Calculated properties

Crystal & Symmetry & System & Method & Remark & VBM depth below vacuum [eV] \\
\hline
Mo$_{2}$SSe$_{2}$Te & - & nanosheet & GGA-PBEsol & doubtful & 4.97 \\
ordered Cs₀.₅Rb₀.₅SbS₂(100) & C2 & 11.8 Å slab & HSE & - & 5.06 \\
(010) monoclinic BeZnS$_{2}$ surface & Cm, #8 & 5.4 Å film & GGA-PBEsol & - & 6.27 \\
LiZnCl$_{3}$ & - & neutral Li vacancy in a sheet, 40-atom cell & HSE & doubtful & 8.34 \\
WMoSe$_{2}$Te$_{2}$ & - & neutral Te vacancy in a sheet, 36-atom cell & TM & doubtful & 5.07 \\
rhombohedral rubidium hexafluorobismuthate (RbBiF$_{6}$) & R$\bar{3}$, #148 & (11$\bar{2}$0) facet, 15.7 Å film & r²SCAN & - & 10.21 \\
(11$\bar{2}$0) rhombohedral KBiSe$_{2}$ surface & R3m, #160 & 8.4 Å film & PBEsol+D3(BJ) & - & 4.41 \\
(111) CaF2-type uranium dinitride surface & - & 12.1 Å film & rSCAN & - & 5.69 \\
MgCdSSe & Pmc21 & (010) surface, 14.4 Å film & r2SCAN+D4 & - & 6.38 \\
(11$\bar{2}$0) rhombohedral ordered Mg$_{0.2}$Cd$_{0.8}$Te surface & R3m, #160 & 4.6 Å film & r²SCAN & - & 5.73 \\
GaAl2As3 & P63mc & (10-10) surface, 6.9 Å film & EV93 & - & 4.95 \\
orthorhombic SnTeS$_{4}$ & Pmn2$_{1}$, #31 & nanosheet, 4 layers & HISS & - & 6.47 \\
(010) monoclinic Sc$_{2}$Zr$_{2}$O$_{7}$ surface & C2/m, #12 & 13.3 Å film & rSCAN & - & 7.07 \\
(11$\bar{2}$0) rhombohedral ZnInAsTe surface & R3m, #160 & 6.4 Å film & HSE & - & 5.49 \\
Lu2MoO6 & I-42m & (101) surface, 15.4 Å film & HSE & - & 7.55 \\
Pb2SnSSe2 & Imm2 & (100) surface, 8.4 Å film & N12 & - & 4.15 \\